First-principles data

Formula & Theory & Remark & Result \\
\hline
KI(100)/cubic C(100) & r2SCAN+rVV10 with HSE06 band edges & - & valence band offset of KI with respect to C 0.10 eV; conduction band offset of KI with respect to C -0.49 eV \\
Fd-3m ZrW2(100) on Fd-3m Si(100) & r2SCAN+rVV10 & this method failed a lab check: work of separation & W_sep 4.45 J m-2 \\
Pm-3m PrHg(110) on P42/mnm MnF2(100) & r2SCAN+rVV10 with HSE06 band edges & this method failed a lab check: a barrier's change between two metals on one substrate; 4f levels left out & Schottky barrier Φ_n 1.43 eV; Schottky barrier Φ_p 3.39 eV \\
I-42d CdSnP2(101) on F-43m GaSb(110) & r2SCAN+rVV10 with HSE06 band edges & - & valence band offset of CdSnP₂ with respect to GaSb -0.89 eV; conduction band offset of CdSnP₂ with respect to GaSb -0.30 eV \\